First-principles data

At the DFT (PBEsol) level, Ba4Rh2AuZn (#187) (remark: without LO-TO splitting) shows an ω_max(Γ) of 184 cm^-1.
According to r2SCAN+D3(BJ), the (010) facet of Ag2GeS2Te (#44) (thickness t = 11.9 Å) has an E_vac − E_VBM of 5.11 eV.
At the hybrid DFT (HSE06) level, the (10-10) facet of CaZnO2 (#152) (thickness t = 11.0 Å) shows an E_vac − E_VBM of 5.72 eV.
According to vdW-DF3-opt1, RbAuCdS2 (Pcca) (remark: doubtful: it includes the strain energy of another functional's geometry) has an enthalpy of formation of -0.78 eV/atom.
At the r2SCAN+SOC level, Al substituting for Zn in YRuZn2 (I4/mmm) (1 in 16) shows a mean density of states in a window of roughly ±0.4 eV centred on E_F of 0.374 states/eV per atom.
According to hybrid DFT (HSE06), the (11-20) facet of hexagonal CsVCl3 (#194) (thickness t = 10.8 Å) (remark: not the ground state) has a conduction band minimum below the vacuum level of 1.95 eV.
At the HISS level, the (110) facet of Sr2Sn2Bi (#65) (thickness t = 13.1 Å) shows a mean density of states in a window of roughly ±0.2 eV centred on E_F of 0.333 states/eV per atom.
According to r2SCAN+D3(BJ), a two-dimensional structure of WMo2S4Te2 (#8) (layer number N = 1) has an enthalpy of formation of -0.68 eV/atom.
At the hybrid DFT (HSE06) level, neutral interstitial Mg in Mg6NiO8 (#225) (supercell of 30 atoms) shows a theoretical occupied-unoccupied gap of 2.041 eV, a total spin magnetic moment of the cell of 2 μ_B and a max. atomic spin moment m_s of 0.936 μ_B.
At the HISS level, the (110) facet of NbRuCu (#107) (thickness t = 6.8 Å) shows a mean density of states in a window of roughly ±0.2 eV centred on E_F of 0.490 states/eV per atom.
At the DFT (r2SCAN) level, IrPt3B8 (#42) shows a theoretical band gap E_g of 0.00 eV.
According to hybrid DFT (HSE06), the (001) facet of Ti4MoC4 (#87) (thickness t = 8.6 Å) (remark: doubtful: it includes the strain energy of another functional's geometry) has a γ_surf of 1.76 J m-2.